Simulation summary

optB86b-vdW run on CrB-type niobium monoboride, +4.5% biaxial strain in the (010) plane, other dimensions held finished: DOS within ~0.2 eV of EF = 0.247 states/eV per atom, avg. Fermi velocity vF = 5.218 10⁵ m/s, energy difference ΔE with respect to the unstrained lattice = 87.66 meV atom⁻¹, average in-plane stress (tensile positive) = 24.59 GPa
r2SCAN+rVV10 run on tetragonal Ti4AgAl5 in P4/mmm, No. 123, on the lattice of Ni4AgAl5 finished: DOS within ~0.2 eV of EF = 0.527 states/eV per atom
HSE run on AlB2-type zirconium diboride, +4.5% shear strain between [11-20] and [1-100] finished: DOS within ~0.2 eV of EF = 0.082 states/eV per atom, energy difference ΔE with respect to the unstrained lattice = 18.06 meV atom⁻¹, shear stress τ = 12.66 GPa
revTPSS run on monoclinic VFe in P21/m, No. 11 (remark: not the ground state) finished: DOS within ~0.2 eV of EF = 1.081 states/eV per atom, avg. Fermi velocity vF = 2.762 10⁵ m/s, near-EF spin polarization = 47.16 %, largest local magnetic moment (spin contribution) = 1.819 μB [observed: VFe (Pm-3m): ordered moment = 0.9 μB (for Fe, ordered alloy, sublattice average, slight atomic disorder, neutron diffraction)]
vdW-DF-cx run on cubic VMg3Se4 in P-43m, No. 215 finished: DOS within ~0.2 eV of EF = 0.740 states/eV per atom, near-EF spin polarization = 100 %, largest local magnetic moment (spin contribution) = 2.352 μB
rev-vdW-DF2 run on CuAl2-type Ta2Ni finished: DOS within ~0.2 eV of EF = 1.024 states/eV per atom
r2SCAN+rVV10 run on Ti2InC MAX phase, +3.6% biaxial strain in the (10-10) plane finished: DOS within ~0.2 eV of EF = 0.315 states/eV per atom
HSE12s run on tetragonal Ta2W2Mo in I4mm, No. 107 finished: DOS within ~0.2 eV of EF = 0.478 states/eV per atom
GGA-PBEsol run on tetragonal V3NbRu2 in P4/mmm, No. 123 finished: DOS within ~0.2 eV of EF = 1.111 states/eV per atom, Hill shear modulus = 72.98 GPa, Young's modulus (Voigt–Reuss–Hill average) = 198.9 GPa, C11 = 346.6 GPa, C12 = 214.3 GPa, C13 = 167.9 GPa
HSE12+SOC run on NiSi2 in Fm-3m finished: DOS within ~0.2 eV of EF = 0.217 states/eV per atom, avg. Fermi velocity vF = 7.941 10⁵ m/s
HSE run on δ′-niobium nitride in P63/mmc, No. 194, -1.6% uniaxial strain along [0001] finished: DOS within ~0.2 eV of EF = 0.133 states/eV per atom, energy difference ΔE with respect to the unstrained lattice = 5.683 meV atom⁻¹, uniaxial stress (+ tensile, − compressive) = -10.77 GPa
r2SCAN+rVV10 run on monoclinic Mg2CoZn2Hg in C2/m, No. 12 finished: DOS within ~0.2 eV of EF = 0.467 states/eV per atom
r²SCAN run on Ga4Se3S2 in C2/m finished: DOS within ~0.2 eV of EF = 0.188 states/eV per atom
SCAN run on tetragonal NbPtAl2 in P4/mmm, No. 123 (remark: doubtful: it relaxed to a cell whose proportions differ from the given one's by over 8%) finished: DOS within ~0.2 eV of EF = 0.410 states/eV per atom, avg. Fermi velocity vF = 5.618 10⁵ m/s
HSE run on rhombohedral Bi2Ga2AlSb5 in R3m, No. 160, on the lattice of In2Ga2AlSb5 finished: DOS within ~0.2 eV of EF = 0.307 states/eV per atom
GGA-PBEsol run on cubic TiAg3Se4 in P-43m, No. 215 finished: DOS within ~0.2 eV of EF = 0.751 states/eV per atom, Hill shear modulus = 6.91 GPa, Young's modulus (Voigt–Reuss–Hill average) = 18.95 GPa, C11 = 45.29 GPa, C12 = 14.12 GPa, C44 = 3.72 GPa
r²SCAN run on orthorhombic MnFe2Pb3 in Cmmm, No. 65 finished: DOS within ~0.2 eV of EF = 0.493 states/eV per atom, near-EF spin polarization = -10.53 %, largest local magnetic moment (spin contribution) = 3.779 μB
r2SCAN+rVV10 run on orthorhombic BaSrNi4 in Immm, No. 71 (remark: doubtful: the average over energy may be far from the value at the Fermi level itself, and can even change the other way) finished: DOS within ~0.2 eV of EF = 1.124 states/eV per atom
GGA-PBEsol run on Fe2CuAl3 in P4/mmm, +1.5% uniaxial strain along [110] finished: DOS within ~0.2 eV of EF = 0.780 states/eV per atom, near-EF spin polarization = -29.41 %, largest local magnetic moment (spin contribution) = 0.188 μB, energy difference ΔE with respect to the unstrained lattice = 2.256 meV atom⁻¹, uniaxial stress (+ tensile, − compressive) = 4.066 GPa
GGA-PBEsol run on TiRuW2N4 in Amm2 finished: DOS within ~0.2 eV of EF = 0.461 states/eV per atom
HISS run on orthorhombic TaTiAu8 in Cmmm, No. 65 finished: DOS within ~0.2 eV of EF = 0.355 states/eV per atom
PBEsol+SOC run on hexagonal MnPd5 in P-62m, No. 189 (remark: not the ground state) finished: DOS within ~0.2 eV of EF = 1.308 states/eV per atom, largest local magnetic moment (spin contribution) = 3.861 μB, largest magnitude of the atomic orbital moment μL = 0.017 μB
r2SCAN+D3(BJ) run on orthorhombic La4CuIn3 in Pmm2, No. 25, +0.5% uniaxial strain along [010] finished: DOS within ~0.2 eV of EF = 0.808 states/eV per atom, energy difference ΔE with respect to the unstrained lattice = 0.087 meV atom⁻¹, uniaxial stress (+ tensile, − compressive) = 0.191 GPa
GGA-PBEsol run on trigonal SrLaAg2P2 in P-3m1, No. 164 finished: DOS within ~0.2 eV of EF = 0.382 states/eV per atom, Hill shear modulus = 42.00 GPa, Young's modulus (Voigt–Reuss–Hill average) = 106.5 GPa, C11 = 161.8 GPa, C12 = 61.03 GPa, C13 = 45.25 GPa